DFT results

1. Cd3HgO4 (space group No. 47): BEEF-vdW lowest optical phonon at the zone centre (negative if imaginary) 69.12 cm⁻¹
2. AlLiO2 (space group No. 122): r2SCAN+D3(BJ) lowest optical phonon at the zone centre (negative if imaginary) 306.7 cm⁻¹, mean electronic relative permittivity 2.685, long-wavelength refractive index (mean over directions) 1.639, birefringence (extraordinary less ordinary index) 0.017; vs experimental value: AlLiO2 (orthorhombic, Pna21): refractive index 1.604 (at 589 nm, least principal value)
3. SrCuSeF (space group P4/nmm): AM05 lowest optical phonon at the zone centre (negative if imaginary) 45.79 cm⁻¹
4. Sn6AuNi5 (space group No. 148), -1.5% biaxial strain in the (0001) plane: DFT (PBEsol) lowest optical phonon at the zone centre (negative if imaginary) 66.76 cm⁻¹
5. Ga2AlB3N2P4 (space group Cm), -0.75% biaxial strain in the (001) plane: DFT (PBEsol) lowest optical phonon at the zone centre (negative if imaginary) 73.05 cm⁻¹
6. Zn2Cd2S3Te (space group No. 160), -3% biaxial strain in the (0001) plane: MACE-MPA-0 (machine-learned potential) lowest optical phonon at the zone centre (negative if imaginary) 23.33 cm⁻¹
7. Ga3Al3TeSe2S3 (space group P31m), -2% biaxial strain in the (0001) plane: r2SCAN+D3(BJ) lowest optical phonon at the zone centre (negative if imaginary) 65.88 cm⁻¹
8. Mo4RuNb3 (space group No. 123): DFT (r2SCAN) lowest optical phonon at the zone centre (negative if imaginary) 65.22 cm⁻¹
9. In2ZnNb (space group No. 123): DFT (PBEsol) lowest optical phonon at the zone centre (negative if imaginary) 110.9 cm⁻¹, resistivity from phonons at 300 K (in the basal plane) 41.42 μΩ cm, resistivity from phonons at 300 K (along c) 41.77 μΩ cm, electron-phonon coupling constant λ 0.971, electrons' mean free path at 300 K 3.762 nm
10. B19 AuTi martensite: PET-OMat-S (machine-learned potential) lowest optical phonon at the zone centre (negative if imaginary) 68.80 cm⁻¹
11. Sn5Si7 (space group No. 156): DFT (r2SCAN) lowest optical phonon at the zone centre (negative if imaginary) 32.99 cm⁻¹, mean lattice thermal conductivity at 300 K 17.06 W/(m K), lattice thermal conductivity across the c axis at 300 K 22.10 W/(m K)
12. IrKSe2 (space group No. 164): DFT (PBEsol) lowest optical phonon at the zone centre (negative if imaginary) 95.99 cm⁻¹
13. C5N4 (space group No. 161), at 2 GPa: r2SCAN+D3(BJ) lowest optical phonon at the zone centre (negative if imaginary) 76.09 cm⁻¹
14. GaCdSbTe (space group No. 160), +2.25% biaxial strain in the (0001) plane: DFT (r2SCAN) lowest optical phonon at the zone centre (negative if imaginary) 36.45 cm⁻¹
15. ScMgNO (space group No. 51): DFT (r2SCAN) lowest optical phonon at the zone centre (negative if imaginary) 130.2 cm⁻¹, mean electronic relative permittivity 4.595, long-wavelength refractive index (mean over directions) 2.143
16. Bi2CeLi3 (space group No. 164): DFT (r2SCAN) lowest optical phonon at the zone centre (negative if imaginary) 64.20 cm⁻¹
17. Pd5NiHf3Mg3 (space group No. 35): DFT (PBEsol) lowest optical phonon at the zone centre (negative if imaginary) 62.10 cm⁻¹
18. Zn2Au2Pd (space group No. 166): SevenNet-0 (machine-learned potential) lowest optical phonon at the zone centre (negative if imaginary) 56.96 cm⁻¹
19. MgCd5S4Se2 (space group No. 25): DFT (PBEsol) lowest optical phonon at the zone centre (negative if imaginary) 31.50 cm⁻¹
20. Al2Ga4P5Sb (space group No. 156): DFT (r2SCAN) lowest optical phonon at the zone centre (negative if imaginary) 43.11 cm⁻¹
21. In2BaO4 (space group No. 227): DFT (r2SCAN) lowest optical phonon at the zone centre (negative if imaginary) 99.73 cm⁻¹, mean electronic relative permittivity 4.024, long-wavelength refractive index (mean over directions) 2.006, birefringence (extraordinary less ordinary index) 0.000
22. VIrCo (space group P63/mmc), +0.75% biaxial strain in the (0001) plane: DFT (PBEsol) lowest optical phonon at the zone centre (negative if imaginary) 112.2 cm⁻¹
23. Cr2Ti (space group No. 227), +1.12% shear strain between [001] and [110]: DFT (r2SCAN) lowest optical phonon at the zone centre (negative if imaginary) 235.7 cm⁻¹
24. PbSrTeO6 (space group No. 149): DFT (r2SCAN) lowest optical phonon at the zone centre (negative if imaginary) 88.40 cm⁻¹, mean lattice thermal conductivity at 300 K 5.227 W/(m K), lattice thermal conductivity across the c axis at 300 K 6.100 W/(m K), lattice thermal conductivity along the c axis at 300 K 3.481 W/(m K), mean lattice thermal conductivity at 300 K with a single isotope of each element 5.252 W/(m K)
25. PdCsO6Cl (space group No. 149): DFT (PBEsol) lowest optical phonon at the zone centre (negative if imaginary) 52.95 cm⁻¹, mean electronic relative permittivity 5.093, long-wavelength refractive index (mean over directions) 2.257
26. HfZnSc2O6 (space group No. 146): LDA+U lowest optical phonon at the zone centre (negative if imaginary) 126.7 cm⁻¹, mean electronic relative permittivity 4.749, long-wavelength refractive index (mean over directions) 2.179, birefringence (extraordinary less ordinary index) -0.082
27. Zn2MgS2Se (space group No. 44): PET-OMat-S (machine-learned potential) lowest optical phonon at the zone centre (negative if imaginary) 71.19 cm⁻¹, mean lattice thermal conductivity at 300 K 12.09 W/(m K), mean lattice thermal conductivity at 300 K with a single isotope of each element 12.57 W/(m K)
28. Sr2Cu2MgO2S2 (space group I4/mmm): MACE-MPA-0 (machine-learned potential) lowest optical phonon at the zone centre (negative if imaginary) 49.01 cm⁻¹
29. Pb2ClF5 (space group No. 107): DFT (PBEsol) lowest optical phonon at the zone centre (negative if imaginary) -41.13 cm⁻¹
30. Mg2CdS2Se (space group No. 160): hybrid DFT (HSE06) lowest optical phonon at the zone centre (negative if imaginary) 48.26 cm⁻¹
31. PdGe2 (space group No. 58): PET-OMat-S (machine-learned potential) lowest optical phonon at the zone centre (negative if imaginary) 54.32 cm⁻¹
32. Al2InLi3Se6 (space group No. 82): DFT (r2SCAN) lowest optical phonon at the zone centre (negative if imaginary) 46.02 cm⁻¹, mean electronic relative permittivity 4.845, long-wavelength refractive index (mean over directions) 2.201, birefringence (extraordinary less ordinary index) 0.058